When the etch step (*Ge)2(*SiH)SiH + H(g) → (*Ge)2SiH2 + *SiH• (H• breaking the Si-Si dimer bond; Ge in place of two of the site's Si neighbours) on Si(100)-(2×1) passivated with one H per dimer atom (two per dimer) (1.18 nm² cell) is calculated with r²SCAN+rVV10, the d(Si–H) of the new bond in the product is 1.49 Å.